GGA-PBE run on 2H-aluminum nitride, biaxially strained by -0.75% in the (0001) plane finished: unit cell dimension a = 3.105 Å, c-axis length = 5.037 Å, crystal density = 3.237 g/cc, mean nearest-neighbour (NN) spacing = 1.893 Å, d_min(Al–first shell) = 1.893 Å, longest Al bond length in the first coordination shell = 1.911 Å [experimental value: unstrained AlN (cph, P63mc): a = 3.11, c = 4.965 Å; unstrained AlN (wurtzite, P63mc): density 3.27 g/cm³ (ceramic)]
GGA-PBE run on LiAgB2C2 in P-3m1 finished: unit cell dimension a = 2.783 Å, c-axis length = 7.933 Å, crystal density = 5.007 g/cc, mean nearest-neighbour (NN) spacing = 1.918 Å